According to r²SCAN molecular dynamics, one impact of a neutral 25 eV Ne atom on Cl-Si(100)(2×1) with one Si-Cl bond on each dimer atom (normal-incidence trajectory, lateral offset 1.91 Å from Si (1.2 Å below top) and 0.14 Å from Si (2.5 Å below top), T = 0 K, depths from the top host atom (positive into the slab)) (remark: one trajectory, not a mean) has a change in potential energy ΔU at t = 351.2 fs of 11.31 eV and a change in potential energy ΔU at t = 393.2 fs of 11.69 eV.
According to r²SCAN molecular dynamics, one impact of a neutral 25 eV O atom on reconstructed β-Si3N4(0001) surface, free of adsorbates (incidence ⊥ surface, N 1.78 Å off the incident axis at depth 0.8 Å, Si 0.46 Å off it at depth 1.9 Å, slab T = 0 K, depth from the top host atom (+ below, − above)) (remark: one trajectory, not a mean) has a change in potential energy ΔU at t = 0.5 fs of -0.18 eV, a change in potential energy ΔU at t = 4.1 fs of -0.38 eV, a change in potential energy ΔU at t = 7.7 fs of -0.37 eV, a change in potential energy ΔU at t = 11.3 fs of -0.12 eV, a change in potential energy ΔU at t = 15.6 fs of 15.09 eV and a change in potential energy ΔU at t = 16.2 fs of 16.22 eV.
According to r²SCAN molecular dynamics, the recoil ejection of GeF from the surface of initially bare Ge(100), with buckled dimers (p(2×2)), then modified (added F: 6.3 per nm²) (kick along the outward normal to the group GeF as a whole, which has 3 Ge-Ge bonds to the surface and whose Ge lies 1.64 Å below the highest atom, 1.28 nm² cell at 0 K, one trajectory after a recoil of 6.209 eV) has a change in potential energy ΔU at t = 155.4 fs of 4.29 eV and a change in potential energy ΔU at t = 191.36 fs of 4.59 eV.
According to r²SCAN molecular dynamics, the recoil ejection of Al from the surface of rearranged form of amorphous Al2O3 with F (kick along the outward normal to the Al atom, which has 3 Al-O and 1 Al-F bonds to the surface and lies 2.74 Å below the highest atom, 1.11 nm² cell at 0 K, one trajectory after a recoil of 20.64 eV) (remark: a learned potential made the glass) has a change in potential energy ΔU at t = 40.81 fs of 13.63 eV, a change in potential energy ΔU at t = 48.31 fs of 13.97 eV, a change in potential energy ΔU at t = 57.94 fs of 14.96 eV and a change in potential energy ΔU at t = 68.18 fs of 15.32 eV.
At the r²SCAN molecular dynamics level, the recoil ejection of O from the surface of rearranged form of fluorinated β-Ga2O3(010), with terminal F and bridging F (kick along the outward normal to the O atom, which has 4 O-Ga bonds to the surface and lies 3.01 Å below the highest atom, 1.37 nm² cell at 0 K, one trajectory after a recoil of 11.9 eV) shows a change in potential energy ΔU at t = 62.15 fs of 8.82 eV, a change in potential energy ΔU at t = 74.59 fs of 8.96 eV and a change in potential energy ΔU at t = 89.99 fs of 9.55 eV.
At the r²SCAN molecular dynamics level, the recoil ejection of N from the surface of isolated h-BN monolayer (outermost surface N, 3-fold coordinated to B, one run after a 20.66 eV kick straight out along the normal, lateral cell area 4.06 nm², 0 K) shows a change in potential energy ΔU at t = 40.11 fs of 15.03 eV and a change in potential energy ΔU at t = 51.81 fs of 15.09 eV.
At the r²SCAN molecular dynamics level, one impact of a neutral 50 eV Xe atom on fluorinated monoclinic HfO2(-111), with 18.3 F per nm² (incident along the normal, on a line that passes 1.14 Å from F 1.0 Å above the top and 1.30 Å from Hf 0.5 Å below the top, slab at 0 K, depths below the host's highest atom, negative above it) (remark: one trajectory, not a mean) shows a change in potential energy ΔU at t = 49.6 fs of 20.41 eV, a change in potential energy ΔU at t = 53.7 fs of 20.38 eV, a change in potential energy ΔU at t = 113.8 fs of 29.21 eV, a change in potential energy ΔU at t = 221.5 fs of 25.62 eV, a change in potential energy ΔU at t = 310.7 fs of 21.02 eV and a change in potential energy ΔU at t = 370.5 fs of 18.29 eV.
At the r²SCAN molecular dynamics level, one impact of a neutral 35 eV Ar atom on clean (110) surface of molybdenum (normal incidence, aimed 0.1 Å from the topmost Mo atom, impact parameters 0.10 Å to top-layer Mo and 1.47 Å to Mo lying 2.1 Å below the top, slab temperature 0 K, depth measured from the topmost host atom (negative above it)) (remark: one trajectory, not a mean) shows a change in potential energy ΔU at t = 34.5 fs of 4.89 eV, a change in potential energy ΔU at t = 44.6 fs of 11.08 eV, a change in potential energy ΔU at t = 54.7 fs of 10.62 eV, a change in potential energy ΔU at t = 64.8 fs of 11.45 eV, a change in potential energy ΔU at t = 107.4 fs of 19.36 eV and a change in potential energy ΔU at t = 695.7 fs of 6.20 eV.
According to r²SCAN molecular dynamics, the recoil ejection of H from the surface of GaN(10-10) with every top-layer Ga capped by one F and every top-layer N capped by one H (outward normal impulse on the hydrogen atom, bound to 1 surface nitrogen atom and recessed 0.65 Å from the highest atom, recoil energy 5.469 eV, one trajectory in a 0.99 nm² cell at 0 K) has a change in potential energy ΔU at t = 1.79 fs of 2.05 eV, a change in potential energy ΔU at t = 4.33 fs of 4.06 eV, a change in potential energy ΔU at t = 8.36 fs of 4.85 eV, a change in potential energy ΔU at t = 14.17 fs of 5.14 eV and a change in potential energy ΔU at t = 21.49 fs of 5.19 eV.
According to r²SCAN molecular dynamics, the recoil ejection of Br from the surface of Br/Al(111) at a coverage of 1.2 atoms/nm² (single recoil event of 3.66 eV, outermost Br knocked outward at 0° to the surface normal, 1 Br-Al bond to the substrate, 0.83 nm² supercell at 0 K) has a change in potential energy ΔU at t = 17.5 fs of 0.50 eV, a change in potential energy ΔU at t = 38.52 fs of 1.16 eV, a change in potential energy ΔU at t = 61.86 fs of 1.62 eV, a change in potential energy ΔU at t = 94.65 fs of 1.90 eV, a change in potential energy ΔU at t = 147.63 fs of 2.47 eV and a change in potential energy ΔU at t = 178.79 fs of 2.80 eV.
According to r²SCAN molecular dynamics, the recoil ejection of HF from the surface of hydroxylated α-cristobalite SiO2(101) (4.9 OH/nm², as single silanols) with 3.7 HF/nm² added (centre-of-mass kick of 1.359 eV on HF away from the surface along its normal, not covalently bonded, F lying 0.45 Å below the highest atom, 1.63 nm² cell, 0 K, single run) (remark: may be off, as the trajectory didn't conserve energy well) has a change in potential energy ΔU at t = 14.8 fs of 0.02 eV, a change in potential energy ΔU at t = 28.3 fs of 0.08 eV, a change in potential energy ΔU at t = 43.3 fs of 0.20 eV, a change in potential energy ΔU at t = 59.8 fs of 0.34 eV, a change in potential energy ΔU at t = 79.3 fs of 0.46 eV and a change in potential energy ΔU at t = 101.8 fs of 0.58 eV.
At the r²SCAN molecular dynamics level, one impact of a neutral 35 eV Ar atom on bare a-InGaZnO4 surface (θi = 0°, aim point 0.1 Å off the centre of the largest gap between the top atoms, impact parameters 1.13 Å to O (1.8 Å below the top) and 1.83 Å to Zn (2.4 Å below the top), T = 0 K, depth zero at the host's topmost atom and positive inward) (remark: one trajectory, not a mean; a learned potential made the glass) shows a change in potential energy ΔU at t = 351 fs of 14.57 eV and a change in potential energy ΔU at t = 392.9 fs of 13.56 eV.
According to r²SCAN molecular dynamics, the recoil ejection of F from the surface of fluorinated bixbyite-type In2O3(111) with a bridging F density of 3.4 nm⁻² (one run with a 6.572 eV kick on the outermost F, 2-fold F-In bonded to the surface, 25° from the outward normal at a random open azimuth, 1.78 nm² surface cell at 0 K) has a change in potential energy ΔU at t = 7.82 fs of 0.64 eV, a change in potential energy ΔU at t = 15.06 fs of 1.66 eV, a change in potential energy ΔU at t = 24.56 fs of 2.74 eV, a change in potential energy ΔU at t = 35.47 fs of 3.50 eV, a change in potential energy ΔU at t = 49.54 fs of 3.93 eV and a change in potential energy ΔU at t = 64.84 fs of 4.08 eV.
At the r²SCAN molecular dynamics level, the recoil ejection of Si from the surface of bare C54-TiSi2(001) (kick 25° from the outward normal at a random open azimuth to the Si atom, which has 4 Si-Ti and 3 Si-Si bonds to the surface and is outermost, 1.57 nm² cell at 0 K, one trajectory after a recoil of 8.072 eV) shows a change in potential energy ΔU at t = 67.03 fs of 4.47 eV, a change in potential energy ΔU at t = 84.95 fs of 5.12 eV, a change in potential energy ΔU at t = 104.61 fs of 5.58 eV and a change in potential energy ΔU at t = 130.42 fs of 5.79 eV.
At the r²SCAN molecular dynamics level, the recoil ejection of Ir from the surface of clean (111) surface of iridium (outermost Ir atom (9 Ir–Ir bonds to the surface) given a recoil energy of 9.783 eV along the outward normal, 0.76 nm² cell, 0 K, single trajectory) shows a change in potential energy ΔU at t = 16.89 fs of 0.94 eV, a change in potential energy ΔU at t = 35.63 fs of 2.35 eV, a change in potential energy ΔU at t = 52.81 fs of 3.54 eV, a change in potential energy ΔU at t = 76.56 fs of 5.38 eV, a change in potential energy ΔU at t = 106.38 fs of 7.09 eV and a change in potential energy ΔU at t = 142.19 fs of 8.19 eV.
According to r²SCAN molecular dynamics, one impact of a neutral 35 eV Ar atom on Si0.5Ge0.5(100)-(2×1):Cl surface with one Cl bonded to each dimer atom (normal incidence, aimed 0.1 Å from the highest Si atom, on a line passing 0.64 Å from an Cl 1.9 Å above the top and 0.10 Å from an Si at the top, slab at 0 K, depths below the host's highest atom, negative above it) (remark: one trajectory, not a mean) has a change in potential energy ΔU at t = 437.3 fs of 13.47 eV.